Simulation summary

Compound, Space group, System, Theory, Remark, Result
the reaction CCCCC* → CCC* + C2* on Ni-terminated δ-Ni2Si(100) (axes b < a < c), -, -, harmonic transition-state theory on optB88-vdW//rev-vdW-DF2, the same calculation in rev-vdW-DF2 missed its lab check on barriers; the surface itself rearranges, "log₁₀ of the forward rate constant kf (s⁻¹) at 200 °C -5.3; log₁₀ of the forward rate constant kf (s⁻¹) at 300 °C -2.3; log₁₀ of the forward rate constant kf (s⁻¹) at 400 °C -0.1; log10 of the site-normalized backward rate constant in s⁻¹ at unit coverages, 300 °C 2.2"
Ce-doped wurtzite Zn₀.₆₇Mg₀.₃₃O with Ce on 4.17% of cation sites and charge-compensating vacancies on 4.17% of cation sites, -, "relaxed lattice parameters and positions (zero stress), one Zn₂₈Mg₁₆Ce₂O₄₈ SQS, no configurational averaging", r2SCAN+rVV10, -, unit-cell volume per cation site 23.67 Å^3; c/a ratio 1.537; average internal parameter u 0.4046
CsCl-type RuSi, Pm-3m, r2SCAN structure, DFT-r2SCAN, -, vF (Fermi-surface average) 11.9 ×10⁵ m/s
"Si(111) bearing one Cl per top Si atom, following adsorption of 3.5 Cl per nm²", -, "reaction HCl(g) → Cl(surface) + 1/2 H2(g), surface unit cell of 1.15 nm²", HSE06//r2SCAN+rVV10, "r2SCAN+rVV10 missed its lab check on metals; a rebuilt layer, which a real surface needn't reach", "cumulative average reaction energy up to this coverage, starting from zero 0.41 eV"
amorphous SiO2 with 4.1 OH per nm², -, "reaction [C2H3O2]* + MoOF4 → F* + [C2H3O2]MoOF3 at a full inhibitor layer of acetic acid (bound by AcOH + OH* → C2H3O2* + H2O; 3.4 per nm²), less one molecule per cell,, 1.45 nm² cell, gas at 10 Pa", transition-state theory on ωB97M-V//r2SCAN+rVV10, not checked against measurements; one patch of a glass that a learned potential made; the slab has a lower form; with estimated vibrations, activation energy from the local Arrhenius slope for gaseous product desorption at 400 °C 0.83 eV; log10 k in s⁻¹ for the product desorption step at 400 °C 13.1
the reaction Mo(C2H5)Cp2Cl* → Mo(C2H4)Cp2Cl* + H* on Mo(110), -, -, harmonic transition-state theory on RPBE//rev-vdW-DF2, "the barrier may be far too high, as the path may not begin at the reactant's lowest pose; only an estimate, as no saddle converged", log₁₀ of the forward rate constant kf (s⁻¹) at 200 °C 7.7; log₁₀ of the forward rate constant kf (s⁻¹) at 300 °C 8.6; log₁₀ of the forward rate constant kf (s⁻¹) at 400 °C 9.3
the reaction SiH2SiH2* → 2 SiH2* on Co/Si-terminated CoSi(100), -, -, r2SCAN+rVV10//rev-vdW-DF2, not checked against measurements; the slab's lower magnetic state isn't used, "reaction energy E_rxn, non-interacting separate adsorbates 0.13 eV"
ZrO₂ in the tetragonal P42/nmc phase with 18.8% titanium substitution on the cation sublattice, -, "relaxed lattice parameters and positions (zero stress), one Zr₂₆Ti₆O₆₄ SQS, no configurational averaging", r2SCAN+rVV10, "the tetragonal cell is distorted, and is tetragonal only on average", density ρ 5.742 g/cc; effective polar phonon frequency 240 cm⁻¹